Task: estimate the LDA result for monoclinic (P21/c) Hf0.5Zr0.5O2 with Gd on 12.5% of the cation sites and Nb on 12.5% of the cation sites (stress-free, one quasi-random Hf12Zr12Gd4Nb4O64 cell) (remark: not checked against measurements).
Answer: shortest pseudocubic lattice parameter 5.085 Å, intermediate pseudocubic lattice parameter 5.196 Å and longest pseudocubic lattice parameter 5.232 Å